First-principles data

| Compound | Space group | Case | Functional | Remark | Result |
|---|---|---|---|---|---|
| monoclinic MnNbSi2 | P21, No. 4 | - | GGA-PBEsol | - | lattice constant a 4.751 Å; unit cell dimension b 4.806 Å; c-axis lattice parameter 4.772 Å; mass density 6.223 g/cc; average nearest-neighbour interatomic distance 2.383 Å; conventional unit cell angle β 91.89 ° |
| GaAlAsSb | R3m | - | PET-OMAD-S (machine-learned potential) | - | single-crystal elastic constant C44 28.12 GPa; VRH Poisson's ratio 0.264; calculated Vickers hardness (empirical relation) 4.588 GPa; polycrystalline P-wave velocity 4.494 km s⁻¹; polycrystalline transverse sound velocity 2.544 km s⁻¹; Debye characteristic temperature from elastic data 284.5 K |
| trigonal ordered TiS1.25Se0.75 | P3m1, No. 156 | P3m1 atomic arrangement with 15% mixed pairs | PET-MAD-S 1.6 (machine-learned potential) | doubtful: it includes the strain energy of another functional's geometry | total energy minus that of the P3m1 configuration in which 25% of pairs are unlike -5.206 meV atom⁻¹ |
| monoclinic In6GaAlN8 | Pm, No. 6 | - | GLLB-SC | - | calculated E_g^dir 0.634 eV |
| tetragonal Ga3AsSb2 | I-4m2, No. 119 | +2.4% [001] uniaxial strain, lateral dimensions fixed | MACE-MPA-0+D3(BJ) (machine-learned potential) | - | E_strained − E_unstrained 3.741 meV atom⁻¹; stress along the uniaxial loading direction (positive for tension) 1.860 GPa |
| CoNiF4 | P21/c | -0.75% uniaxial strain along [010] | GGA-PBEsol | - | lattice constant a 5.589 Å; unit cell dimension b 4.607 Å; c-axis lattice parameter 5.597 Å; mass density 4.842 g/cc; average nearest-neighbour interatomic distance 1.984 Å; shortest bond length from Ni to its first coordination sphere 1.990 Å |
| Pd3In2PCl | R3m | at 2.5 GPa | GGA-PBEsol | - | V/N 18.1 Å3/atom |
| orthorhombic BaFe3Pb6 | Cmcm, No. 63 | - | GGA-PBE | - | lattice constant a 9.086 Å; unit cell dimension b 27.97 Å; c-axis lattice parameter 4.192 Å |
| orthorhombic IrCoCu2Al4 | Cmm2, No. 35 | - | GGA-PBE | - | E_form -0.52 eV per atom |
| trigonal NbV2O6 | P-3m1, No. 164 | - | GGA-PBE | - | mass density 5.593 g/cc; average nearest-neighbour interatomic distance 2.030 Å; lattice constant a 3.452 Å; c-axis lattice parameter 8.366 Å; mean distance between the vanadium site and the 8 closest atoms 2.118 Å |
| trigonal ordered Sn0.75Si0.25 | P3m1, No. 156 | ε_[0001] = -0.75%, uniaxial | PET-OMat-S (machine-learned potential) | - | V/N 32.1 Å3/atom |
| Cd2SSe | Pmmn | at 1.5 GPa | PBE+rVV10L | doubtful | density of states within about 0.2 eV of the Fermi energy 0.094 states/eV per atom |
| Hg3Sb2 | Pn-3m | - | PET-OMAD-S (machine-learned potential) | - | V/N 30.6 Å3/atom |
| orthorhombic ZnHgSSe | Pmm2, No. 25 | - | HSE06 | - | calculated E_g^dir 1.076 eV |
| rhombohedral LaY | R3m, No. 160 | - | LDA | - | density of states within about 0.2 eV of the Fermi energy 1.366 states/eV per atom |
| tetragonal Ca2MgPbGe2 | P-4m2, No. 115 | (110) biaxial strain, ε = +2.4% | GGA-PBE | - | V/N 30.0 Å3/atom |